Computed values

At the r2SCAN level, Ge2 Pd1 Y6 (P6̄2m, No. 189) shows a magnitude of e²qQ/h at the Ge site of 11.8 MHz and a highest ν_NQR(Ge) of 1.96 MHz.

At the r²SCAN+rVV10 level, La1 Rb2 S4 Th1 (P2/m, No. 10) shows an average atomic basin volume of rubidium from Bader analysis of 27.8 Å³, an average atomic basin volume of lanthanum from Bader analysis of 22.2 Å³, an average atomic basin volume of thorium from Bader analysis of 22.4 Å³ and an average atomic basin volume of sulfur from Bader analysis of 33.4 Å³.

At the r²SCAN+rVV10 shifted to the HSE06 gap level, NaAgSn2Cl6 (R3) shows a zero-frequency electronic refractive index of 1.96, an ε_∞ of 3.84, an optical constant n at 589 nm of 2.03, a long-wavelength refractive-index anisotropy of 0.038, an optical birefringence at 589 nm of 0.048 and a ν_d of 19.

According to r²SCAN+rVV10, Cd1 S1 Te4 Zn4 (Imm2, No. 44) has a splitting of the top two valence bands of 0.08 eV.